Simulation summary

ZnCd₂S₂Te (P3m1) by PET-OMat-S (machine-learned potential) => shear modulus (Hill average) 18.78 GPa, Young's modulus (Hill average) 49.96 GPa, elastic constant C11 76.47 GPa, elastic constant C12 40.26 GPa, elastic constant C13 29.80 GPa, elastic constant C33 88.40 GPa
B₂CS (I4̄2d) by MACE-MPA-0+D3(BJ) (machine-learned potential) => shear modulus (Hill average) 126.3 GPa, Young's modulus (Hill average) 314.0 GPa, elastic constant C11 321.1 GPa, elastic constant C12 123.2 GPa, elastic constant C13 155.1 GPa, elastic constant C33 325.7 GPa
SrCu3Ge2 (C2/m), (110) surface, 3.9 Å film by DFT (r2SCAN) => mean distance to the nearest neighbour 2.492 Å, distance between the film's outermost nuclei 2.674 Å, shortest distance between two atoms 2.339 Å
ordered AuAl₀.₅Ga₀.₅GeSe₄ (C2) by DFT (PBEsol) => mean electron mass 0.09 electron masses
Al₄GaInP₆ (P3m1), neutral point defect Va_P (site 6 of 6), 36-atom cell by DFT (r2SCAN) => largest spin moment on one atom 0.101 μB
NiY₂Ge₆ (Amm2), (010) facet, 5.9 Å film by DFT (LDA) => work function 4.25 eV
atokite (SnPd₃), point defect Mo_Pd, 1 in 24 by DFT (LDA) (remark: doubtful: it includes the strain energy of another functional's geometry) => substitution energy 2.23 eV
V₂Al₂O₇ (C2/c), (001) facet, 4.8 Å film by DFT (r2SCAN) => surface energy 1.48 J/m²
AgS₂ (P2/c), neutral point defect Va_Ag (site 1 of 2), 24-atom cell, Ag-rich by DFT (LDA) (remark: doubtful: it includes the strain energy of another functional's geometry) => defect formation energy 1.58 eV
SnV₅ (Cmmm) by DFT (LDA) => density of states within about 0.4 eV of the Fermi level 0.996 states/eV per atom
SrBa₂Cl₆ (Immm), point defect La_Sr, 1 in 4 by DFT (PBEsol) => net spin moment of the cell 1 μB, largest spin moment on one atom 0.421 μB
TaAsSe (Immm) by r2SCAN+SOC => density of states within about 0.4 eV of the Fermi level 0.455 states/eV per atom
Zn₃BeSeTe₃ (Cm), (010) facet, 6.2 Å film by PBEsol+D3(BJ) => electron affinity 3.36 eV
TlMnSbI6 (P312), (11-20) surface, 11.3 Å film by r2SCAN+rVV10 (remark: doubtful: it includes the strain energy of another functional's geometry) => surface energy 0.21 J/m²
ordered Al₀.₅In₀.₂₅Ga₀.₂₅Se₀.₅S₀.₅ (Cm) by rev-vdW-DF2 => hole mass (harmonic mean over directions) 0.360 m_e
WRu3Ge4 (R3), neutral Ru-on-W antisite, 32-atom cell by DFT (r2SCAN) => density of states within about 0.4 eV of the Fermi level 0.570 states/eV per atom
LaRh2Zn5 (Immm), Ag substituting for Zn (9-fold site), 1 in 20 by r2SCAN+SOC (remark: doubtful: it includes the strain energy of another functional's geometry) => substitution energy 0.56 eV
Ta₂Ca₂O₇ (C2/m), (110) facet, 16.3 Å film by optB86b-vdW => ionization potential 6.67 eV
V3PtN (Pm-3m) by AM05 => density of states within about 0.4 eV of the Fermi level 0.949 states/eV per atom
Ti4Ir3 (P-1), neutral Ir vacancy (site 3 of 3), 28-atom cell, Ti-rich by OFR2 (remark: doubtful: it includes the strain energy of another functional's geometry) => defect formation energy 0.35 eV
hexagonal La₂O₃, point defect Sc_La, 1 in 18 by hybrid DFT (HSE06) (remark: doubtful: it includes the strain energy of another functional's geometry) => substitution energy 0.15 eV
AgSeF₅ (Cc), neutral point defect Se_Ag, 28-atom cell by hybrid DFT (HSE06) (remark: doubtful) => theoretical widest gap near the Fermi level 2.804 eV
Hf4ZrCN4 (I4mm), As substituting for N (site 1 of 4), 1 in 20 by hybrid DFT (HSE06) => density of states within about 0.4 eV of the Fermi level 0.229 states/eV per atom
AgCu₃Cs₄O₄ (Fmm2) by DFT (r2SCAN) => mean electron mass 0.40 electron masses